Ruddlesden–Popper Nd2Ti2O5S2, substitutional iron impurity at the titanium site; r2SCAN with HSE06 band edges (remark: further charges may be stable); full width at half maximum of the emission band at 300 K for hole capture at charge -2: 0.47 eV
Ag2CdSiTe4 (space group I-42m, tetragonal), substitutional cobalt impurity at the cadmium site; r2SCAN+rVV10 with HSE06 band edges; full width at half maximum of the emission band at 300 K for hole capture at charge -1: 0.20 eV
lithium niobate-type magnesium titanate, substitutional cobalt impurity at the magnesium site; r2SCAN with HSE06 band edges (remark: further charges may be stable); full width at half maximum of the emission band at 300 K for electron capture at charge +2: 0.56 eV
Mg2Ga2SeS4 (space group P-3m1, trigonal), substitutional iron impurity at the magnesium site; r2SCAN+rVV10 with HSE06 band edges; full width at half maximum of the emission band at 300 K for electron capture at charge +1: 0.32 eV
SiSe2 (space group P21/c), interstitial Se; r2SCAN+rVV10 with HSE06 band edges; full width at half maximum of the emission band at 300 K for hole capture at charge -1: 0.57 eV
SrCrO4 (space group I41/a), As on Cr's site; r2SCAN with HSE06 band edges; full width at half maximum of the emission band at 300 K for electron capture at charge 0: 0.62 eV
Ga2Al2As2O9 (space group Pbam, orthorhombic), arsenic on the gallium site; r2SCAN with HSE06 band edges (remark: further charges may be stable); full width at half maximum of the emission band at 300 K for electron capture at charge +2: 0.76 eV
KSc2F7 (space group Cmmm), interstitial K; r2SCAN with HSE06 band edges (remark: further charges may be stable); full width at half maximum of the emission band at 300 K for hole capture at charge 0: 0.79 eV
Ca4TiN4 (space group P-1, triclinic), titanium on the calcium site, Wyckoff position 2i (0.26, 0.77, 0.52); r2SCAN with HSE06 band edges (remark: further charges may be stable); full width at half maximum of the emission band at 300 K for hole capture at charge +1: 0.47 eV
Ca2HfO4 (space group Pbam, orthorhombic), substitutional aluminum impurity at the hafnium site; r2SCAN with HSE06 band edges; full width at half maximum of the emission band at 300 K for electron capture at charge 0: 0.76 eV
SrLu2O4 (strontium lutetium oxide) (space group Pnma, orthorhombic), oxygen vacancy, direct coordinates 0.48 0.25 0.28, Wyckoff symbol 4c; r2SCAN with HSE06 band edges (remark: further charges may be stable); full width at half maximum of the emission band at 300 K for hole capture at charge +1: 0.60 eV
MgGeTeO6 (space group P-31c, trigonal), substitutional cobalt impurity at the magnesium site; r2SCAN with HSE06 band edges; full width at half maximum of the emission band at 300 K for electron capture at charge +1: 0.56 eV